DFT results

At the r2SCAN+rVV10 level, LiSn$_{2}$SbTe$_{4}$ in P2/m shows an electron occupation of the 5s subshell per tellurium atom of 1.8, a tellurium 5s band centre (filled states only, Fermi level at zero) of -11.41 eV, an electron occupation of the 5p subshell per tellurium atom of 4.4 and a tellurium 5p band centre (filled states only, Fermi level at zero) of -2.87 eV.